DFT results

KInCl₃ (space group No. 146) by DFT-PBEsol => directionally averaged hole effective mass (harmonic mean) 1.206 m_0, Hill shear modulus 6.04 GPa, Young's modulus E in the Hill approximation 16.39 GPa, C11 30.51 GPa, C12 18.93 GPa
NaCu₂InTiSe₄ (space group No. 111) by AK13 => directionally averaged hole effective mass (harmonic mean) 0.985 m_0
Bi₂Si₃O₉ (space group No. 176), biaxial ε∥ = -1.5%, (10-10) plane by DFT-r2SCAN => directionally averaged hole effective mass (harmonic mean) 1.740 m_0, strain energy Es 3.352 meV per atom, mean in-plane stress σ∥ (positive = tensile) -2.310 GPa
InGaAl4Se6 (space group Cm), +3.38% shear strain between [010] and [001] by SCAN+rVV10 => directionally averaged hole effective mass (harmonic mean) 1.337 m_0
lithium niobite (LiNbO₂), uniaxial strain ∥ [11-20]: -3.6%, transverse dimensions constant by DFT-PBEsol => directionally averaged hole effective mass (harmonic mean) 0.700 m_0, strain energy Es 19.07 meV per atom, uniaxial stress σ (positive in tension) -18.09 GPa
C₄₈H₂₀Cl₄ (space group No. 2) by OFR2 => directionally averaged hole effective mass (harmonic mean) 4.802 m_0
YSc₃In₂N₆ (space group No. 38), biaxial ε∥ = -3.6%, (001) plane by DFT-PBEsol (remark: doubtful: two programs disagree under PBEsol) => directionally averaged hole effective mass (harmonic mean) 0.499 m_0
Au2AsPS8 (space group P-4) by DFT-PBEsol => directionally averaged hole effective mass (harmonic mean) 1.181 m_0